Calculated properties

* lithium hexafluoroniobate (LiNbF6) (space group R-3, rhombohedral): a fit to the RPA's screening (on r2SCAN's bands) screening wavenumber 1.40 Å⁻¹
* Zr2SrO5 (space group Pnma, orthorhombic): r2SCANh volume 14.8 Å^3/atom
* Sc3YO6 (space group Ia-3, cubic): r2SCANh high-frequency dielectric constant 3.95, minimum optical phonon frequency at q = 0 105 cm-1, highest phonon frequency at Γ with the non-analytical term correction 713 cm-1
* Hg2Yb (space group P6/mmm, hexagonal): r2SCAN G 24 GPa, tensile modulus 62 GPa
* Bi2CuFeO6 (space group R3), (0001) surface: r2SCAN+U (remark: may be polar) surface energy 0.86 J m⁻²
* Nb5BaO8 (space group P4/m, tetragonal): G0W0@r2SCAN G0W0 band narrowing at the Fermi level (r2SCAN starting point) -3 %, G0W0 occupied bandwidth (r2SCAN starting point) 8.16 eV, quasiparticle residue ZF at the Fermi surface in G₀W₀ starting from r2SCAN 0.637
* Ag2Au3Zn3 (space group P4mm), (110) surface: r2SCAN workfunction 4.62 eV
* zinc oxysulphate (Zn3O(SO4)2) (space group P21/m, monoclinic): HSE06 calculated energy band gap 5.63 eV